crystal & case & theory & total dipole moment [D] & d_avg(Ta–O) [Å] & d_avg(Ta–N) [Å] \\
\hline
gaseous Ta(C2H6NO)(NMe2)4 (C2H6NO has SMILES CN(C)[O-]) & from the crystal with space group Pca21, 8 formula units per primitive cell & rev-vdW-DF2 & 2.33 & 2.018 & 2.100 \\